Computed values

We ran DFT (r2SCAN) on Cu3Sn (space group Pmmn, No. 59) (orthorhombic D0a, axes chosen so that b < c < a) and found that its QTAIM atomic charge of Sn surrounded by 12 Cu is 0.27 e and its q_Bader(Cu) on the Cu site with 8 Cu and 4 Sn nearest neighbours is -0.09 e.